Computed values

With r²SCAN+rVV10, we obtain for the reaction O-SnMe(NMe2)2* + O3 → O-Sn(NMe2)2(OOOMe)* (oxidant's insertion; following O-H* + SnMe(NMe2)3 → O-SnMe(NMe2)2* + HNMe2; the grafted Sn is bonded to one O of the surface) on SiO2(101) surface (α-cristobalite) bearing 4.9 OH/nm² as single silanols (A = 1.63 nm² per surface cell) a bond distance of the new Sn-O bond in the product state of 2.03 Å and a bond distance of the new C-O bond in the product state of 1.43 Å.